DFT results

A substitutional Cd impurity at the Sb site (site 3 of 3) in La₄Ni₃Sb₈ [Fmm2] (site fraction 1/16) was studied in optB88-vdW (remark: doubtful: it includes the strain energy of another functional's geometry), where its substitution energy E_sub equals 1.39 eV.
CaRu₂BGe₂ [P4/mmm] was studied in GGA-PBEsol, where its electronic density of states near the Fermi level (within about 0.4 eV) equals 0.366 states/eV per atom.